Computed values

We ran PBE on NiMn2O3 [P-3m1] and found that its ΔH_f is -1.1 eV/atom.
We ran PBE on NaBiSeTe [R3m] and found that its ΔH_f is -0.6 eV/atom.
We ran PBE on MoReB2 [I41md] and found that its ΔH_f is -0.3 eV/atom.
We ran PBEsol on Ni2PdRu2Si10 [R3m] and found that its ΔH_f is -0.4 eV/atom.
When Ag2Sb2S3Te3 [Cm] is calculated with MACE-MPA-0 (machine-learned potential), the ΔH_f is 0.0 eV/atom.
When GaInSeTe [Pbcm] is calculated with PET-MAD-S 1.6 (machine-learned potential), the ΔH_f is -0.5 eV/atom.
We ran r2SCAN+D4 on InGaTe2 [R3m] (remark: doubtful: it includes the strain energy of another functional's geometry) and found that its ΔH_f is -0.4 eV/atom.
When ZrHfSi2O8 [C222] is calculated with r2SCAN (remark: doubtful: it includes the strain energy of another functional's geometry), the ΔH_f is -3.2 eV/atom.
We ran PBEsol on VTi3O8 [Immm] and found that its ΔH_f is -2.9 eV/atom.
When AlBNAs [P3m1] is calculated with SevenNet-l3i5 (machine-learned potential) (remark: doubtful: it includes the strain energy of another functional's geometry), the ΔH_f is -0.1 eV/atom.
We ran MS2 on Si3As4 [Fd-3m] and found that its ΔH_f is 0.2 eV/atom.
When Na2Au4CdS4 [Ibam] is calculated with PET-MAD-S 1.6 (machine-learned potential), the ΔH_f is -0.6 eV/atom.
We ran PBE on AlScP2 [R3m] and found that its ΔH_f is -0.8 eV/atom.
We ran SevenNet-0 (machine-learned potential) on Hg2AsBr [P3m1] and found that its ΔH_f is -0.1 eV/atom.
We ran MACE-MPA-0 (machine-learned potential) on Hf2VRu [P4/mmm] and found that its ΔH_f is -0.3 eV/atom.
When ZrS2O6 [Pa-3] is calculated with PBE, the ΔH_f is -1.9 eV/atom.
We ran PW91 on Heusler InCu2Lu (remark: doubtful: it includes the strain energy of another functional's geometry) and found that its ΔH_f is -0.3 eV/atom.
When Sb2AsClI2 [Pmc21] is calculated with PBE+D3(BJ), the ΔH_f is -0.4 eV/atom.
When SnSiO4 [Cmmm] is calculated with PBEsol, the ΔH_f is -2.1 eV/atom.
When Pb4GeSn3 [P2] is calculated with revTPSS, the ΔH_f is 0.3 eV/atom.
When Cs2SiCl3I3 [R3m] is calculated with PBE (remark: doubtful: it includes the strain energy of another functional's geometry), the ΔH_f is -1.2 eV/atom.
When Si6C5Ge [Cm] is calculated with PET-OMat-S (machine-learned potential), the ΔH_f is 0.0 eV/atom.
When Sc2Ni2N3Br3 [P-6m2] is calculated with PBE, the ΔH_f is -0.3 eV/atom.
When AlOs2Nb [Fm-3m] is calculated with LDA, the ΔH_f is -0.4 eV/atom.